First-principles data

## GaAs (gallium arsenide), S$_\text{As}$-C$_\text{As}$ associate, charge 0, atom: C with 4 Ga at 2.02 to 2.06 Å, part of the defect
r²SCAN ΔSCF results
remark: such values missed their lab check; one k-point can split like atoms by about 0.3 eV
core-level C 1s binding-energy shift (relative to C on As's site at charge -1): 0.31 eV
initial-state part of the C 1s shift (relative to C on As's site at charge -1): 0.30 eV
final-state (screening) part of the C 1s shift (relative to C on As's site at charge -1): 0.01 eV

## bilayer of H-MoSeTe (Te-Mo-Se from the bottom) on H-MoSeTe (Se-Mo-Te from the bottom) in AbA CbC stacking, sites lettered from the bottom, anions in capitals
optB86b-vdW results
remark: not checked against measurements
interlayer shear mode of rigid layers: 7.4 cm-1
interlayer breathing mode of rigid layers: 23.5 cm-1

## (0001) slab in vacuum with 10 cation layers cleaved from bulk wurtzite GaN (space group P6_3mc), 2×2 cell, with 1 × (N³⁻ added on the positive face and N³⁻ taken off on the negative face) per 35 Å² cell
r²SCAN+rVV10 results
remark: not checked against measurements
mean bond length of N bound to 3 cations (at the polarization's negative face): 1.86 Å
mean Bader charge of N bound to 3 cations (at the polarization's negative face): -1.49 e

## dissociation of adsorbed N$_{2}$O into adsorbed N$_{2}$ and O on Ir(111) at an EtCp precoverage of 1.9 nm⁻², 1.61 nm² cell
RPBE//rev-vdW-DF2 results
remark: no saddle was found on the path; the reactant is unbound in this method, so this means little
energy of the proposed path's top above the adsorbed reactant: 0.15 eV

## HfSi$_{2}$ (hafnium disilicide) (space group Cmcm), isolated [100] wire in vacuum, 1.48 nm in diameter,, 39 atoms per repeat, as Hf13Si26
r²SCAN results
remark: partly reconstructed from the ideal cut
density of states at the Fermi level: 0.356 states/(eV atom)

## In substituting for Al near the a-Al$_{2}$O$_{3}$/a-InGaZnO$_{4}$ interface, 0.4 Å into the amorphous Al2O3 from interface 2, at a site bonded to 4 O
HSE results
remark: one site in one model
net spin moment (charge state 0): 0.00 μB
length of the In atom's shortest bond, to O (charge state 0): 1.975 Å
intrinsic atomic orbital (IAO) charge of the In atom (charge state 0): 1.27 e

## Zn/Ge co-substituted GaN in the layered hexagonal phase, kept flat, with cation-site fractions of 8.33% and 8.33%, respectively, stress-free, one quasi-random Ga40Zn4Ge4N48 cell
HSE06 on r²SCAN+rVV10 geometries results
remark: not checked against measurements
energy relative to the wurtzite phase: 456.6 meV per formula unit

## SiO$_{2}$(101) (α-cristobalite, 4.9 single silanols/nm²), reaction Zn-O-H* + SiH3(NiPr2) → Zn-O-SiH3* + HNiPr2 (next cycle's ligand exchange; following O-H* + ZnMe2 → O-ZnMe* + CH4 and then O-ZnMe* + H2O → O-Zn(OH)* + CH4; the grafted Zn is bonded to one O and one OH of the surface), 1.63 nm² cell
r²SCAN+rVV10 results
remark: the reference surface relaxed to a lower form
highest occupied level of the slab (before the step, relative to vacuum): -7.32 eV
lowest unoccupied level of the slab (before the step, relative to vacuum): -1.64 eV
highest occupied level of the slab (after the step, with any gaseous product gone, relative to vacuum): -7.35 eV
lowest unoccupied level of the slab (after the step, with any gaseous product gone, relative to vacuum): -1.67 eV

## Si(100)-2×1 fully covered by F-Si-Si-F dimers, one impact of a neutral 50 eV Ar atom, incident along the normal, on a line that passes 1.28 Å from F 1.5 Å above the top and 1.26 Å from Si at the top, slab at 0 K
PBEsol on r²SCAN geometries results
remark: not checked against measurements; not converged with the k-mesh; one trajectory, not a mean
lasting energy change (of the relaxed slab and whatever left it, at rest, over the untouched slab and the free projectile): 8.66 eV

## Tb-doped antipolar orthorhombic Pbca Hf$_{0.5}$Zr$_{0.5}$O$_{2}$ with 12.5% Tb on the cation sites and 3.12% charge-compensating O vacancies on the O sites, stress-free, one quasi-random Hf14Zr14Tb4O62 cell
GGA-PBEsol results
remark: not checked against measurements
energy relative to the polar Pca21 phase: -0.2 meV per formula unit

## freestanding (001)-oriented antipolar Pbca ZrO$_{2}$ thin film with a thickness of 6 cation layers, indexed on a 10.1 × 5.3 × 5.1 Å cell, bare, doped with 1 La for Zr and 1 interstitial H per 53 Å² cell, dopants in the outermost cation layer
r²SCAN+rVV10 results
remark: not checked against measurements; includes a lasting rearrangement of the host
solution energy (taking up hexagonal La2O3 and H2O and giving off monoclinic ZrO2): -2.260 eV per La
change on doping in the vacuum-level step (face near the dopants minus far face): -0.38 eV

## C (carbon) (space group Fd$\bar{3}$m), Ge$_\text{C}$-B$_\text{C}$ associate, charge 0, spin 1/2, about C3v symmetry, nucleus: C with 4 C at 1.52 to 1.55 Å, 5.35 Å from the atom with the most spin, mean of 3 alike
DD-PBE0 on HSE06 geometries results
isotropic ¹³C hyperfine coupling a: 3.29 MHz
axial ¹³C hyperfine coupling b (A∥ = a + 2b): 1.00 MHz
net spin on the atom (in its Voronoi cell): 0.006 electrons

## transition state in the aqueous oxidation of the Si-Si bond of SiH3-SiH3 (a cluster model of silicon) by H2O2, no further explicit waters, etchant at 1 mol/L, one-step oxidation; at this point: 2 Si-O bonds form, Si-Si breaks and O-O breaks
ωB97M-V/SMD//B3LYP-D4 results
Si-Si Wiberg bond order (bond to the leaving group): 0.94
intrinsic atomic orbital charge on the central Si: 0.49 e
intrinsic atomic orbital charge on the leaving Si: 0.36 e
Si-O Wiberg bond order (forming bond): 0.25

## beta-gallium oxide, Fe$_\text{Ga}$-C$_\text{O}$ associate, charge +1, spin 2, on the Ga site with 6 O at a mean 2.00 Å and the O site with 3 Ga at a mean 1.87 Å, about Cs symmetry, nucleus: O with 2 Ga at 1.84 to 1.95 Å and 1 Fe at 1.93 Å, 1.93 Å from the atom with the most spin, mean of 2 alike
r²SCAN on HSE06 geometries results
remark: may be spin-contaminated
quadrupole coupling eQVzz/h of ¹⁷O: 3.89 MHz
net spin on the atom (in its Voronoi cell): 0.146 electrons

## V_O defect in the interface region of GeO$_{2}$ on Ge(111), 3.0 Å into the amorphous GeO2 from interface 1, at a site bonded to 2 Ge, Fermi level at the VBM of Ge, against O2 molecules
HSE results
remark: one site in one model; not converged with the cell's size; not checked against measurements
formation energy (charge +2): 4.81 eV

## reaction AlCpCl* → AlCl* + (Cp)* on Al-terminated NiAl(100)
harmonic transition-state theory on optB88-vdW//rev-vdW-DF2 results
remark: the same calculation in rev-vdW-DF2 missed its lab check on barriers; an adsorbate's ring lies on the surface, and has nearly left its metal
log10 of the forward rate constant in s⁻¹ (200 °C): 3.0
log10 of the forward rate constant in s⁻¹ (300 °C): 4.9
log10 of the forward rate constant in s⁻¹ (400 °C): 6.3

## RuTi (space group Pm$\bar{3}$m), Hf$_\text{Ru}$ defect
PBEsol on r²SCAN geometries results
remark: not checked against measurements; may not be converged with the cell's size
solution energy (against bulk Hf and bulk Ru): 2.63 eV

## freestanding (100)-oriented Hf$_{0.5}$Zr$_{0.5}$O$_{2}$ thin film 6 cation layers thick, cut from the ferroelectric orthorhombic Pca2_1 phase, polar axis c, Hf and Zr in alternate planes, 1×2 cell, bare, doped with 2 In for Hf and 1 O vacancy per 51 Å² cell, dopants in the outermost cation layer at the face with the lower vacuum level before doping
LDA on r²SCAN+rVV10 geometries results
remark: the same calculation in r2SCAN+rVV10 missed its lab check; the doped film is only metastable; the doped film is only metastable with the dopants in the middle; includes a rearrangement of a face with the dopants in the middle
segregation energy from the film's middle (negative if favorable): -0.730 eV per In

## bare amorphous InGaZnO4, band of the antisymmetric C-H stretch of CH3 bonded to two Zn (the higher in wavenumber of 2 such; one mode per cell) at the reacting site after the step AlMe2* → AlMe* + Me* (earlier: AlMe3 monomer dissociates at its bond to Me), 1.2 nm² cell
rev-vdW-DF2 results
remark: such values missed their lab check in r2SCAN+rVV10; one small patch, and a learned potential made the glass; the product may have lower forms
harmonic wavenumber: 3025 cm-1

## α-alumina, Zn$_\text{Al}$-Cl$_\text{O}$ associate, charge 0, atom: Al with 5 O at 1.78 to 2.01 Å and 1 Cl at 2.13 Å, 2.1 Å from the defect
r²SCAN ΔSCF results
remark: such values missed their lab check, which had only other elements
core-level Al 2p binding-energy shift (relative to the perfect crystal): 0.03 eV
initial-state part of the Al 2p shift (relative to the perfect crystal): 0.15 eV
final-state (screening) part of the Al 2p shift (relative to the perfect crystal): -0.12 eV

## HfZrO$_{4}$ (HZO) (space group Pc), N$_\text{O}$ defect, on the O site with 1 Hf + 2 Zr neighbours at a mean 2.11 Å, net spin 0 μB at charge +3 and 1 μB at charge +2, in a metastable form at charge +2
DD-r²SCAN results
remark: it has rearranged away from the named sites; a lower electronic state was found; the carrier changes its orbital on the way; one vibration describes it poorly; from an extrapolated curve; such barriers missed their lab check, and real ones can be far lower
classical capture barrier from the configuration-coordinate curves (electron capture at charge +3): 0.00 eV

## amorphous ternary oxide containing indium and gallium in a mole ratio of 1 to 5, O atom (bonded to 2 In and 1 Ga; 2.29 Å from the defect) at interstitial H (charge -1; as H on metal; nearest metals In at 1.8 Å, In at 2.0 Å, Ga at 2.8 Å, Ga at 2.8 Å and In at 3.2 Å)
r²SCAN results
remark: not checked against measurements; a learned potential made the glass; usually not the lowest form at this charge; includes a lasting rearrangement of the glass; without the cell's charged background, about 0.2 eV higher per unit of positive charge; with the core hole its sign may differ
initial-state O 1s binding-energy shift (relative to its element's mean in the defect-free film): -0.23 eV
initial-state O 1s binding-energy shift (relative to the same atom without the defect): -0.19 eV

## pre-reactive complex for the silylation reaction MoF$_{5}$ + SiHCl$_{3}$ → Mo(SiCl$_{3}$)F$_{4}$ + HF in the gas phase, doublet
ωB97X-D3(BJ) results
entropy at 298 K and 1 bar relative to the separated reactants: -161.3 J/(mol K)
Mo-Cl distance (additional bond between the two reactants): 2.69 Å
Mo-Cl Mayer bond order (additional bond between the two reactants): 0.40
total Hirshfeld charge on the first reactant's atoms: -0.18 e
net spin population on the first reactant's atoms: 0.99

## initially bare ZrN(100), after replacing 7.2 N per nm² by 2 O each, removal of one surface atom as NO(g), 0.84 nm² cell
rev-vdW-DF2//r²SCAN+rVV10 results
remark: not checked against measurements; a rebuilt layer, which a real surface needn't reach; an upper bound
removal energy (at the easiest site found, with any ligands taken from the surface): 10.38 eV

## gaseous Sc(SH)3, name: tris(sulfanyl)scandium
binary-encounter-Bethe (BEB) theory on G0W0 levels//ωB97X-D3(BJ) results
remark: not checked against measurements
electron-impact ionization rate coefficient (Maxwellian electrons, kT = 2 eV): 6.7e-16 m³/s
electron-impact ionization rate coefficient (Maxwellian electrons, kT = 3 eV): 5.1e-15 m³/s
electron-impact ionization rate coefficient (Maxwellian electrons, kT = 5 eV): 3e-14 m³/s
electron-impact ionization rate coefficient (Maxwellian electrons, kT = 10 eV): 1.4e-13 m³/s

## Si0.5Ge0.5(100), with OH on each dimer's Si and H on its Ge, on alternate sides of the row, etch step (*Ge)(*GeH)(*Si)Si(OH) + HF(g) + HF(g) → (*Ge)(*GeH)(*Si)SiF + HF(g) + H2O(g) (HF replacing OH, with a second HF as the proton's relay), at a site where one Si atom starts bonded to O at 1.66, Si at 2.37, Ge at 2.39, Ge at 2.46 Å, 1.22 nm² cell
ωB97M-V//r²SCAN+rVV10 with a CCSD(T) cluster correction results
remark: not checked against measurements; one random arrangement of the alloy
co-adsorption energy of both molecules before reaction (negative if bound): -0.99 eV
reaction energy (from the separated reactants to the separated products): -0.38 eV
reaction energy (from the separated reactants to the adsorbed products, before desorption): -1.18 eV
desorption energy of both gaseous products: 0.80 eV

## C-for-O substitution near the interface of a-SiO$_{2}$ capping a-InGaZnO$_{4}$ (model 2), 3.7 Å into the amorphous InGaZnO4 from interface 1
r²SCAN results
remark: one site in one model; one charge is only metastable; the glass itself may hold the carrier; includes a wider rearrangement of the stack; an unsure charge correction; the same calculation in HSE06 missed its lab check
transition level above valence band of amorphous InGaZnO4 (+6/+4): 2.34 eV

## Sb segregant at the Ti-terminated Cu(111)/TiN(111) coincidence interface, one solute atom per 0.66 nm², matched at 4:3 surface cells, rotated by 30°, TiN strained by -2.4% and -2.4%
r²SCAN results
remark: not checked against measurements; an idealized interface, with no sites tried inside the TiN
segregation energy from a substitutional site in bulk Cu (negative if bound) (most stable site): -0.52 eV

## anatase TiO$_{2}$(001) surface hydroxylated with 4.7 singly coordinated (terminal) OH per nm², reaction OH* + HCOOH → O2CH* + H2O (surface group's replacement), 1.28 nm² cell
r²SCAN+rVV10 results
remark: not checked against measurements; a higher saddle may lie on the way; the saddle covers only a later part of the step
activation barrier (from the adsorbed state): 0.21 eV
transition-state energy (relative to the separated reactants): -0.68 eV
overall barrier (largest rise from any state to a later one, desorption included): 0.86 eV

## amorphous ternary oxide containing indium and zinc in a mole ratio of 1 to 1, Zn atom (bonded to 4 O; 3.74 Å from the defect) at an O vacancy holding two H (charge 0; as two H on metals; the missing O was bonded to 3 In and 1 Zn; nearest metals Zn at 1.9 Å, In at 2.1 Å, In at 2.2 Å, In at 2.8 Å and In at 3.0 Å)
r²SCAN results
remark: not checked against measurements; a learned potential made the glass; with the core hole its sign may differ
initial-state Zn 1s binding-energy shift (relative to its element's mean in the defect-free film): 0.31 eV
initial-state Zn 1s binding-energy shift (relative to the same atom without the defect): -0.04 eV

## O_i near the SiO$_{2}$/Si$_{0.5}$Ge$_{0.5}$(001) interface, Si$_{0.5}$Ge$_{0.5}$ coherently strained to Si, 0.8 Å into the Si0.5Ge0.5 from interface 2, bonded to 2 Si at charge 0, bonded to 2 Si at charge -2
TASK results
remark: one site in one model; one charge is only metastable; its rebonding leaves an atom further out short of a bond; its depth differs with its charge; the same calculation in HSE06 missed its lab check
transition level above valence band of Si0.5Ge0.5 (-1/-2): 0.74 eV

## Zn$_{2}$SnO$_{4}$ (P$_{4122}$) doped to 1.5×10²¹ cm⁻³ with Ge on the Zn sublattice (6.25% of sites), periodic array of neutral dopants, site beside 4 O, at the undoped r2SCAN lattice, site symmetry 2, no spin-orbit coupling
TASK on r²SCAN geometries results
remark: not checked against measurements; another form is close in energy, and other methods may prefer it; the conduction band edge is ill-defined
shift on doping of the lowest level into which the conduction band edge splits: -1.268 eV
spectral weight of the lowest level into which the conduction band edge splits: 44 %
shift on doping of the second-lowest level into which the conduction band edge splits: 0.659 eV
spectral weight of the second-lowest level into which the conduction band edge splits: 54 %